Calculated properties

According to DFT (PBEsol), WCoNi2Ge2 in P4mm has an energy of formation of -0.02 eV per atom.
According to MACE-MPA-0 (machine-learned potential), orthorhombic MnSn$_6$ in #63 has an energy of formation of 0.13 eV per atom.
According to BEEF-vdW, tetragonal Co$_4$Ge$_3$Ti in #139 has an energy of formation of -0.23 eV per atom.
According to r2SCAN meta-GGA, cubic Au$_3$LaO$_4$ in #223 has an energy of formation of -1.03 eV per atom.